[r2SCAN+U] KBaCoF6 in F-43m: volume = 14.3 Å3/atom
[r²SCAN] CdZn2O3 in Imm2: volume = 13.1 Å3/atom